When CoPd2 (Cmcm) (spins up-down-up-down) is calculated with WC, the D(E) averaged from about 0.4 eV below to about 0.4 eV above EF is 1.720 states/eV per atom, the maximum site-projected spin moment is 1.875 μ_B and the total energy relative to the calculation initialised with parallel magnetic moments is 282.0 meV per Co atom. When NaBaCdSb (P4/nmm) is calculated with PBEsol, the average volume per atom is 31.4 A^3/atom. We ran r²SCAN on NaS (Cmce) (+0.75% shear strain between [100] and [010]) (remark: doubtful: it relaxed to a cell whose proportions differ from the given one's by over 8%) and found that its average electron effective mass is 0.64 m₀. We ran SCAN on Pb3SnSe3Te (Amm2) and found that its reflectance at 589 nm is 60.17 %, its refractive index n (λ = 589 nm) is 5.807, its extinction coefficient κ (λ = 589 nm) is 3.461, its refractive index n (λ = 193 nm) is 0.802 and its extinction coefficient κ (λ = 193 nm) is 1.318.